| Compound | Space group | Case | Functional | Remark | Calculated Eg [eV] | lab value |
|---|---|---|---|---|---|---|
| Co2Si-type Ni2Ge | - | (100) plane strained biaxially by -2% | PBEsol+SOC | - | 0.00 | - |
| Hf3ZrO8 | P-4m2 | (110) biaxial strain, ε∥ = +1.6%, ε⊥ = 0 | GGA-PBE | - | 4.47 | - |
| In4Se3S | - | free-standing 2D crystal, under an in-plane biaxial strain of +1% | HSE06@PBE | - | 1.93 | - |
| MnSe | P63/mmc | - | GGA-PBEsol | - | 0.00 | MnSe (NaCl type, Fm-3m): band gap = 2.5 eV |
| GaAlNAs | Pmm2 | with the lattice vectors of GaAlNP | r2SCAN+D3(BJ) | - | 0.00 | - |
| HfO2 | P42/mnm | with the lattice vectors of RuO2 | AM05 | - | 4.61 | unstrained HfO2 (monoclinic, P21/c): band gap = 5.7 eV |
| Zn2Cd2HgSe5 | P3m1 | - | HSE06 | - | 0.93 | - |
| HfZrO4 | Pc | - | HSE03 | - | 5.12 | - |
| spinel CdIn2O4 | Fd-3m | - | r²SCAN | - | 1.38 | - |
| CsCl-type RhMg | Pm-3m | - | GGA-PBEsol | - | 0.00 | - |
| Na2TaNbO6 | R-3 | - | LDA | - | 2.26 | - |
| wolframite-type ScTaO4 | - | - | HSE06 | - | 5.75 | - |
| K2Na2OBr2 | I4/mmm | - | GGA-PBEsol | - | 1.14 | - |
| Nb2CAs MAX phase | P63/mmc | (0001) plane strained biaxially by -2.4% | GGA-PBEsol | - | 0.00 | unstrained Nb2CAs (MAX phase, P63/mmc): band gap = 0 eV (a metal, no gap) |
| PtCo3GeSi3 | R3 | P = 7.5 GPa | GGA-PBE | - | 0.00 | - |
| BiTaSe4 | - | free-standing 2D crystal | GGA-PBEsol | - | 0.00 | - |
| K2OsH5Br | I4mm | - | HSE06 | not the ground state | 1.73 | - |
| InGa2AlO6 | R3 | +3% biaxial strain in the (0001) plane, other dimensions held | HSE06@PBE | - | 3.38 | - |
| Y3Sc2Al2N7 | R3m | - | BLYP | - | 0.27 | - |
| Hf2TiSiO8 | I-4m2 | - | GGA-PBE | - | 3.79 | - |
| Sn4S3Se2Te3 | Pm | -1.2% uniaxial strain along [010] | vdW-DF2 | - | 0.00 | - |
| Cu2InSb | P4/mmm | - | GGA-PBEsol | - | 0.00 | - |
| Pb2InNbO6 | P4/mmm | - | GGA-PBE | - | 1.05 | - |
| Sn8S3Se5 | C2/m | - | mBJ | - | 0.00 | - |